DFT results

Formula  System  Method  Remark  Result
a bilayer of GaSe-type Ga2SSe (Se-Ga-Ga-S from the bottom) on GaS in AbbA CaaC stacking  sites lettered from the bottom, anions in capitals, strained to a common lattice  HSE06-D3(BJ) on r2SCAN+rVV10 geometries  not checked against measurements; sensitive to the layer spacing, which this method didn't relax  energy relative to AbbA BccB stacking -2.91 meV per unit cell
a bilayer of GaSe-type In2SeTe (Se-In-In-Te from the bottom) on GaSe-type In2SeTe (Te-In-In-Se from the bottom) midway between AbbA BccB and AbbA CaaC stacking  sites lettered from the bottom, anions in capitals  r2SCAN+rVV10  not checked against measurements  energy relative to AbbA BccB stacking 25.08 meV per unit cell; interlayer spacing between the facing atomic planes 3.205 Å
parallel bilayer of GaSe-type AlS with its upper layer shifted 5/12 of the cell's long diagonal from AbbA AbbA stacking  sites lettered from the bottom, anions in capitals, AbbA BccB is at 1/3  r2SCAN+rVV10  not checked against measurements  energy relative to AbbA BccB stacking 6.43 meV per unit cell; interlayer spacing between the facing atomic planes 3.312 Å; electrostatic potential step (vacuum above minus below) 7.5 mV